Computed values

the reaction O3* → O2* + O* on Rh(111) precovered with 9.9 O per nm², 1.01 nm² cell by RPBE//rev-vdW-DF2 (remark: the layer rearranges into a higher form than its reference, and a lower one may exist; the saddle has no imaginary mode on a rigid slab; the search may have missed a lower arrangement of the layer) → reverse E<sub>a</sub> relative to isolated adsorbed products 1.25 eV
the reaction H2O* + F* → HF* + OH* on Mo(110) precovered with 10.7 F per nm², 1.12 nm² cell by RPBE//rev-vdW-DF2 (remark: an adsorbed state may be short-lived; the layer has a lower arrangement that the search missed; the layer rearranges into a higher form than its reference, and a lower one may exist) → reverse E<sub>a</sub> relative to isolated adsorbed products 0.27 eV
the reaction O2* → 2 O* on Ru(0001) precovered with 1.9 (Cp) per nm², 1.59 nm² cell by rev-vdW-DF2 (remark: this method missed its lab check on clean surfaces' barriers; the saddle is mainly another motion than the bond's breaking) → reverse E<sub>a</sub> relative to isolated adsorbed products 3.79 eV